{"formula": "a-InGaZnO4 (low density, 5.24 g/cc)", "case": "Ga atom (with a share of the trapped electrons; neighbours O at 1.85, 1.85 and 1.87 Å; nearest metal Zn at 2.55 Å; 1.63 Å from the defect) at an O vacancy (charge 0; the missing O was bonded to 1 Ga and 2 Zn; nearest metals Zn at 1.4 Å, Zn at 1.6 Å, Ga at 1.6 Å, Zn at 3.5 Å and Ga at 3.6 Å)", "xc": "DFT-r2SCAN", "remark": "such values missed their lab check; a learned potential made the glass", "quadrupole coupling C_Q of ⁷¹Ga [MHz]": 9.9, "field-gradient asymmetry η": 0.34}